Sn₂Pt₃S₂Se₈ in P3m1, No. 156
functional: r2SCAN+D3(BJ)
density of states within about 0.4 eV of the Fermi level: 0.115 states/eV per atom

ThCr2Si2-type SmCo₂Si₂(1 0 1) surface, 3.6 Å thick layer
functional: PBEsol+SOC
work function: 4.71 eV